Formula & Symmetry & Case & Theory & Result \\
\hline
Y$_{6}$Zn$_{3}$AlGa$_{2}$ & Immm & +3.6% strain along the [001] axis, no transverse cell relaxation & HSE06 hybrid DFT & calculated E$_{gap}$ 0.00 eV \\
SrCaW2O8 & I-4 & - & AM05 & directionally averaged hole effective mass (harmonic mean) 2.354 m₀ \\
R-Nb2O5 & C2/m & - & BLYP & softest optical mode frequency at q = 0 (negative if unstable) 118.3 cm⁻¹ \\
La2CoRh2Ni & C2/m & +1.6% uniaxial strain along [010], other dimensions held & r2SCAN+SOC & electronic density of states near the Fermi level (within about 0.2 eV) 0.741 states/eV per atom \\
BaCdO2 & R-3m & - & vdW-DF-cx & directionally averaged hole effective mass (harmonic mean) 0.918 m₀ \\
Cd$_{3}$ZnSeTe$_{3}$ & R3m & - & optB88-vdW & average volume per atom 33.3 Å3/atom \\
CsAgSeF$_{6}$ & P312 & - & PBEsol+D3(BJ) & E$_{form}$ -1.82 eV atom⁻¹ \\
MgLa$_{2}$Hg$_{3}$ & P4/mmm & - & HSEsol & electronic density of states near the Fermi level (within about 0.2 eV) 0.686 states/eV per atom \\